We ran rev-vdW-DF2 on the elementary step cyclo[C(C(CH3)2)CHCHC(CH3)CHCH]* + O* -> cyclo[C(C(CH2)(CH3))CHCHC(CH3)CHCH]* + OH* on the Ru(0001) surface and found that its length of the breaking C-H bond in the transition state is 1.49 Å, its length of the forming H-O bond in the transition state is 1.25 Å, its magnitude of the TS imaginary frequency with the slab atoms held fixed is 1414 cm⁻¹, its net Bader charge of the adsorbate at the transition state is -1.21 e and its zero-point energy correction to the forward activation energy is -0.14 eV.
When the reaction MoO2(acac)2* + O* → MoO2(CH3C(O)CHC(CH2)O)(acac)* + OH* on Mo(321) (acac: acetylacetonate) is calculated with rev-vdW-DF2 (remark: the barrier may be far too high, as the path may not begin at the reactant's lowest pose), the length of the breaking C-H bond in the transition state is 1.46 Å, the length of the forming H-O bond in the transition state is 1.15 Å, the magnitude of the TS imaginary frequency with the slab atoms held fixed is 1070 cm⁻¹, the net Bader charge of the adsorbate at the transition state is -3.61 e and the zero-point energy correction to the forward activation energy is -0.09 eV.
We ran rev-vdW-DF2 on CH3CH2CHCH2* → CH3CHCHCH2* + H* on Ir(111) and found that its length of the breaking C-H bond in the transition state is 1.45 Å, its magnitude of the TS imaginary frequency with the slab atoms held fixed is 672 cm⁻¹, its net Bader charge of the adsorbate at the transition state is 0.08 e and its zero-point energy correction to the forward activation energy is -0.12 eV.
When CHCHCHCCCHO* → CCHCHCCCHO* + H* on Rh(211) is calculated with rev-vdW-DF2, the length of the breaking C-H bond in the transition state is 1.55 Å, the magnitude of the TS imaginary frequency with the slab atoms held fixed is 745 cm⁻¹, the net Bader charge of the adsorbate at the transition state is -0.97 e and the zero-point energy correction to the forward activation energy is -0.14 eV.
We ran rev-vdW-DF2 on CH3N(CH2)NH2* → CH3N(CH)NH2* + H* on Co(0001) and found that its length of the breaking C-H bond in the transition state is 1.63 Å, its magnitude of the TS imaginary frequency with the slab atoms held fixed is 852 cm⁻¹, its net Bader charge of the adsorbate at the transition state is -0.35 e and its zero-point energy correction to the forward activation energy is -0.15 eV.
When the elementary step CHC(O)CHO* + O* → CHC(O)CO* + OH* on Cu(111) is calculated with rev-vdW-DF2, the length of the breaking C-H bond in the transition state is 1.42 Å, the length of the forming H-O bond in the transition state is 1.21 Å, the magnitude of the TS imaginary frequency with the slab atoms held fixed is 1222 cm⁻¹, the net Bader charge of the adsorbate at the transition state is -1.47 e and the zero-point energy correction to the forward activation energy is -0.18 eV.